## trigonal BeVO2 in P3m1
r²SCAN+U results
net magnetization: 0.0 Bohr magnetons per atom